r²SCAN predicts that Sn3La5 in P63/mcm has an average Bader volume of La of 28.8 Å^3 and an average Bader volume of Sn of 44.4 Å^3.

r²SCAN predicts that NiPd3 in P63/mmc has an average Bader volume of Ni of 11.1 Å^3 and an average Bader volume of Pd of 15.2 Å^3.

r2SCAN+rVV10 gives InLa2SrN in P4/mmm an average Bader volume of Sr of 19.8 Å^3, an average Bader volume of La of 25.8 Å^3, an average Bader volume of In of 48.7 Å^3 and an average Bader volume of N of 16.7 Å^3.

r²SCAN predicts that Ni4Mg3Sc in P4/mmm has an average Bader volume of Sc of 10.3 Å^3, an average Bader volume of Mg of 5.5 Å^3 and an average Bader volume of Ni of 21.9 Å^3.

r²SCAN gives Ta4Nb5Rh2 in C2/m an average Bader volume of Ta of 17.0 Å^3, an average Bader volume of Nb of 16.3 Å^3 and an average Bader volume of Rh of 19.7 Å^3.

r²SCAN predicts that PbGeB2O6 in R-3 has an average Bader volume of Pb of 20.8 Å^3, an average Bader volume of Ge of 5.9 Å^3, an average Bader volume of B of 1.6 Å^3 and an average Bader volume of O of 13.4 Å^3.

r²SCAN gives Re3Tm2Si5 in P4/mnc an average Bader volume of Tm of 14.6 Å^3, an average Bader volume of Re of 19.4 Å^3 and an average Bader volume of Si of 14.9 Å^3.

r²SCAN predicts that RhPtZn6 in Pmm2 has an average Bader volume of Rh of 17.8 Å^3, an average Bader volume of Pt of 20.2 Å^3 and an average Bader volume of Zn of 12.0 Å^3.

r²SCAN gives manganese dicyanamide (MnC4N6) an average Bader volume of Mn of 10.1 Å^3, an average Bader volume of C of 7.8 Å^3 and an average Bader volume of N of 19.6 Å^3.

r²SCAN gives Hg2LiIO6 in R-3 an average Bader volume of Li of 3.3 Å^3, an average Bader volume of Hg of 17.4 Å^3, an average Bader volume of I of 8.4 Å^3 and an average Bader volume of O of 12.4 Å^3.

r2SCAN+rVV10 gives C2H3CuO2 in P21/m an average Bader volume of Cu of 13.6 Å^3, an average Bader volume of H of 6.1 Å^3, an average Bader volume of C of 7.1 Å^3 and an average Bader volume of O of 13.3 Å^3.

r2SCAN+rVV10 predicts that C17H18N2O2 in P-1 has an average Bader volume of C of 9.6 Å^3, an average Bader volume of H of 6.6 Å^3, an average Bader volume of O of 17.4 Å^3 and an average Bader volume of N of 10.7 Å^3.

r2SCAN+rVV10 gives VCs4S4 in P42/nmc an average Bader volume of Cs of 39.9 Å^3, an average Bader volume of V of 10.2 Å^3 and an average Bader volume of S of 37.9 Å^3.

r2SCAN+rVV10 gives Ba9Sb3N2 in P-3m1 an average Bader volume of Ba of 30.6 Å^3, an average Bader volume of Sb of 57.3 Å^3 and an average Bader volume of N of 17.8 Å^3.

r²SCAN predicts that BiRh2Sb in P-6m2 has an average Bader volume of Rh of 18.4 Å^3, an average Bader volume of Bi of 22.4 Å^3 and an average Bader volume of Sb of 21.2 Å^3.

r²SCAN gives TaTi3 in Cmcm an average Bader volume of Ti of 14.2 Å^3 and an average Bader volume of Ta of 27.3 Å^3.

r²SCAN gives Sn4Cu3IrCa2 in P-4m2 an average Bader volume of Ca of 14.9 Å^3, an average Bader volume of Ir of 26.6 Å^3, an average Bader volume of Cu of 18.0 Å^3 and an average Bader volume of Sn of 25.3 Å^3.

r2SCAN+rVV10 predicts that Rb2SiSeS2 in C2/m has an average Bader volume of Rb of 28.8 Å^3, an average Bader volume of Si of 6.7 Å^3, an average Bader volume of Se of 43.5 Å^3 and an average Bader volume of S of 36.5 Å^3.

r2SCAN+rVV10 gives Ba5GeBi2 in Pnma an average Bader volume of Ba of 33.1 Å^3, an average Bader volume of Ge of 49.2 Å^3 and an average Bader volume of Bi of 59.8 Å^3.

r2SCAN+rVV10 gives Ag2K2GeBr6 in C2/m an average Bader volume of K of 23.2 Å^3, an average Bader volume of Ag of 23.7 Å^3, an average Bader volume of Ge of 17.4 Å^3 and an average Bader volume of Br of 38.4 Å^3.

r²SCAN predicts that WCa3O5Cl2 in Pnma has an average Bader volume of Ca of 12.4 Å^3, an average Bader volume of W of 9.9 Å^3, an average Bader volume of O of 15.4 Å^3 and an average Bader volume of Cl of 29.8 Å^3.

r²SCAN gives GaAm2SbO7 in Imma an average Bader volume of Ga of 7.5 Å^3, an average Bader volume of Am of 17.1 Å^3, an average Bader volume of Sb of 9.1 Å^3 and an average Bader volume of O of 12.7 Å^3.

r²SCAN gives calcium triphosphide in P-1 an average Bader volume of Ca of 13.9 Å^3 and an average Bader volume of P of 22.4 Å^3.

r2SCAN+rVV10 gives Fr5IBr4 in Immm an average Bader volume of Fr of 46.7 Å^3, an average Bader volume of I of 61.0 Å^3 and an average Bader volume of Br of 49.2 Å^3.